Calculated properties

At the PW6B95-D3(BJ)//ωB97X-D3(BJ) level, the reactant complex of the gas-phase insertion SiH(N(CH3)2)3 + GeH2 → CH3N(CH3)Si(GeH3)(N(CH3)2)N(CH3)CH3 (singlet spin state) (remark: not checked against measurements) shows a ΔH_298 with respect to the isolated reactants of -99.5 kJ mol⁻¹.

According to r2SCAN, the F$_{O}$-Ga$_{Mg}$ complex in rock-salt MgO (energetically preferred configuration in each charge state) (remark: the pair may not be bound; not checked against measurements) has an Ω$_{rel}$ for q = +2 with E$_{F}$ at the valence-band maximum of 4.0 Å³, a trace of the relaxation volume tensor for q = +2, E$_{F}$ at the CBM of 23.6 Å³, a (dE_f/dε_∥)_min over orientations, (001) biaxial strain, tension positive, q = +2, E$_{F}$ = E$_{VBM}$ of -71 meV/%, a biaxial strain coefficient of the defect formation energy ((001) plane, tensile positive), highest value over all orientations, charge state +2, Fermi energy at the valence-band edge of -31 meV/%, a rate of change of the formation energy with uniaxial-stress tensile strain along [110], q = +2, Fermi energy at the valence band edge, lowest value over orientations of -34 meV/% and a max ∂E$_{form}$/∂ε for [110] uniaxial stress, tension positive, maximum taken over orientations, charge state q = +2, ε$_{F}$ = VBM of -15 meV/%.